- rock-salt InSb in Fm-3m: DFT-PBE incompressibility 48 GPa; vs measured: InSb (zincblende, F-43m): bulk modulus 46 GPa
- trigonal ordered Hg0.25Zn0.75S in P3m1, no. 156, +1.5% biaxial strain in the (0001) plane, other dimensions held: DFT-PBEsol conduction-band effective mass 0.10 m_0